{"formula": "Cs2MgPbAsP", "sg": "#25", "xc": "HSE", "remark": "doubtful: it includes the strain energy of another functional's geometry", "mixing energy relative to Cs2MgPbP2 and Cs2MgPbAs2 in the P-4m2 structure [meV/atom]": 2.088}